## KIrSe2 (space group R-3m)
r2SCAN+rVV10 results
mass density: 7.19 g/cm3
cohesive energy (E_coh): 4.24 eV per atom